First-principles data

1. Ti2N2O in I4/mmm: PET-OMAD-S (machine-learned potential) compression modulus 174 GPa
2. Ti₄Ru₃Al in P4/mmm: PET-OMAD-S (machine-learned potential) compression modulus 172 GPa
3. BaCuZnAs₂ in I4̄m2: GGA-PBEsol compression modulus 61 GPa
4. ZrTi2Ru in P4/mmm: GGA-PBEsol compression modulus 145 GPa
5. Ta2Mo3 in I4/mmm: SevenNet-0 (machine-learned potential) compression modulus 234 GPa
6. MgZnGeSe₄ in I4̄: GGA-PBEsol compression modulus 37 GPa
7. SrCa2SSe2 in Immm: HSE compression modulus 51 GPa
8. Nb₄GaSiN₂ in P6̄m2: PET-OMat-S (machine-learned potential) compression modulus 174 GPa
9. Sc2SiGe in Amm2: PET-OMAD-S (machine-learned potential) compression modulus 98 GPa
10. Hg₂Pb₂AsP₂Sb in C2: GGA-PBEsol compression modulus 50 GPa
11. Ga5As4Sb in I-4m2: GGA-PBEsol compression modulus 65 GPa
12. ZrTi₂NbN₄ in R3m: PET-OMAD-S (machine-learned potential) compression modulus 263 GPa
13. ZrRuAl in P6̄2m: GGA-PBEsol compression modulus 164 GPa
14. Cd₄HgO₅ in I4/m: GGA-PBEsol compression modulus 143 GPa
15. VPd2Au in Fmmm: PET-OMat-S (machine-learned potential) compression modulus 158 GPa
16. MoRh₂ in Immm: GGA-PBEsol compression modulus 297 GPa
17. Cd3HgSTe3 in Pm: PET-OMat-S (machine-learned potential) compression modulus 37 GPa
18. Ta₄CoSi in I422: MACE-MPA-0 (machine-learned potential) compression modulus 243 GPa
19. Ga₂AlSb₂As in Imm2: PET-OMat-S (machine-learned potential) compression modulus 50 GPa
20. Ti₂TaV₃C₄ in C2: PET-OMat-S (machine-learned potential) compression modulus 192 GPa
21. Ra₂YBiO₆ in C2/m: r²SCAN (remark: doubtful) compression modulus 125 GPa
22. WPt₃In₂ in P4/mmm: GGA-PBEsol compression modulus 196 GPa
23. D019 YMg₃: r²SCAN compression modulus 43 GPa
24. TiNb₂N in P4/nmm: GGA-PBEsol compression modulus 205 GPa